CaTcO3 in Pnma, transition: Néel | HSE06 fit to orders | mean-field Néel temperature by the fit to orders in HSE06: 748 K | Curie-Weiss temperature by the fit to orders in HSE06: -911 K | magnon bandwidth by the fit to orders in HSE06: 129 meV | magnon speed by the fit to orders in HSE06: 42.8 km/s
Bi2IrO5 in Immm | r2SCAN+rVV10 | magnetic moment: 0.00 μB per atom
PaNi2Ir3 in P6/mmm | r²SCAN | magnetic moment: 0.00 μB per atom
K2Co3(P2O7)2·2H2O in P21/c | r2SCAN+U | volume: 11.6 Å³ per atom
NaV(SO4)F2 in P21/c | r2SCAN+U | formation energy: -2.33 eV per atom
Cs2XeF6 in Cmce, (100) slab | r²SCAN | ionization energy: 5.95 eV
Co2Ni3In in P21/m | r²SCAN | largest atomic moment: 2.05 μB | magnetisation: 0.78 T | size of the spin polarisation at Fermi level: 60 % | lead of parallel spins over the best other order: 12 meV per magnetic atom
Li3Fe2SbO6 in Cm | r2SCAN+U | bulk modulus: 107 GPa